Simulation summary

Q: What does r²SCAN give for AlTi4SiN2 (No. 59)?
A: The calculated band gap is 0.0 eV.

Q: What does HSE06 give for MgYLaSiO6 (No. 4)?
A: The calculated band gap is 6.6 eV.

Q: What does r²SCAN+rVV10 give for sodium metavanadate (NaVO3) (No. 148)?
A: The shear modulus is 50 GPa and the Young's modulus is 127 GPa.

Task: estimate the r²SCAN result for BeSr2Si2O7 (No. 113).
Answer: density 3.90 g/cm³, energy above competing phases 2 meV/atom and cohesive energy 6.27 eV/atom

Task: estimate the r²SCAN result for CuCsTe2SeS (No. 19).
Answer: shear modulus 6 GPa and Young's modulus 16 GPa

Q: What does phonons at Γ and the response to a field (r²SCAN+rVV10) give for ordered InSb0.5P0.5 (No. 122)?
A: The static permittivity, as AMSET was given it is 15.1 and the polar phonon's effective energy is 32 meV.

Q: What does Boltzmann equation in r²SCAN give for AlHgCuTe3 (No. 17) (temperature: 300)?
A: The mean lattice thermal conductivity at 300 K by the Boltzmann equation in r2SCAN is 0.67 W/(m K), the lattice thermal conductivity in its worst direction at 300 K by the Boltzmann equation in r2SCAN is 0.26 W/(m K), the ratio of the best direction's lattice thermal conductivity to the worst's at 300 K by the Boltzmann equation in r2SCAN is 3.35, the mean width of the phonons, as a share of their frequency, in r2SCAN at 300 K is 4.5 % and the share of the lattice thermal conductivity that is tunnelling between modes at 300 K by the Boltzmann equation in r2SCAN is 19.99 %.

Task: estimate the r²SCAN result for actinium sulfide (Ac2S3) (No. 167).
Answer: net moment 0.0 μB per atom

Task: estimate the r²SCAN result for the (100) surface of MnCuS2 (No. 122).
Answer: surface energy 0.7 J/m²

Q: What does r²SCAN give for the (110) surface of Zn2Au (No. 139)?
A: The surface energy is 0.6 J/m².

Task: estimate the PBEsol result for Ti2ScB4C (No. 166).
Answer: phonon-limited resistivity at 300 K along the best direction 8.22 μΩ cm, ratio of the highest to the lowest resistivity by direction 1.15, phonon-limited resistivity at 77 K by Ziman's formula 0.19 μΩ cm, rise of the phonon-limited resistivity with temperature at 300 K 0.567 % per K, Drude lifetime of the electrons at 300 K 29.5 fs and plasma energy in PBEsol 4.40 eV

Task: estimate the r²SCAN+rVV10 result for CaGe5P6Se18 (No. 1).
Answer: volume 25 Å³ per atom

Q: What does r²SCAN+U give for Ti2O3 (Fddd)?
A: The bulk modulus is 150 GPa.
Experimentally, Ti2O3 (R-3c) has a bulk modulus of 208 GPa.

Q: What does Boltzmann equation in PET-MAD, on a structure that the potential relaxed and DFT didn't give for Zn2GeP2Se (No. 119) (temperature: 300)?
A: The share of the lattice thermal conductivity that is tunnelling between modes at 300 K by the Boltzmann equation in a learned potential is 0.33 %, the share of the heat-carrying phonons' scattering that is by four-phonon collisions at 300 K by the Boltzmann equation in a learned potential is 13.2 %, the free path beyond which half of the heat is carried at 300 K by the Boltzmann equation in a learned potential is 253.7 nm, the lattice thermal conductivity along a at 300 K by the Boltzmann equation in a learned potential is 26.36 W/(m K), the lattice thermal conductivity along b at 300 K by the Boltzmann equation in a learned potential is 26.36 W/(m K) and the lattice thermal conductivity along c at 300 K by the Boltzmann equation in a learned potential is 16.37 W/(m K).

Q: What does phonons at Γ and the response to a field (r²SCAN) give for MgAg2GeTe4 (No. 82)?
A: The static permittivity, as AMSET was given it is 11.8 and the polar phonon's effective energy is 21 meV.

Task: estimate the r²SCAN result for IrFe2 (No. 63).
Answer: bulk modulus 221 GPa